Calculated properties

formula & space group & case & functional & remark & minimum segregation energy over sites in the planar fault, for the side of the polar fault on which the defect has the lower energy, negative if bound to the fault [eV] \\
\hline
SiC & F-43m & interstitial Na at the intrinsic stacking fault on (111), charge +1 & HSE06 on r2SCAN geometries (VASP) & not checked against measurements; uncertain by about 0.01 eV from the potential step across the fault & -1.318 \\